crystal, symmetry, case, theory, calculated E_g (direct) [eV]
HfSn2SiO8, P2, using the Sn2GeSiO8 cell parameters, r2SCAN, 4.061